* Sr5Pd2Ag (I4/mcm): r2SCAN abs. cross section per particle volume (small sphere in water, 400–700 nm) 38 μm²/μm³, abs. cross section per particle volume (small sphere in water, 700–1350 nm) 7.7 μm²/μm³
* Li₅Pt₂Si (No. 115): r2SCAN abs. cross section per particle volume (small sphere in water, 400–700 nm) 26 μm²/μm³, abs. cross section per particle volume (small sphere in water, 700–1350 nm) 4.0 μm²/μm³